Computed values

compound, symmetry, functional, heat of formation [eV/atom]
Ca2Pt7Al12, "P-6, no. 174", r2SCAN, -1.01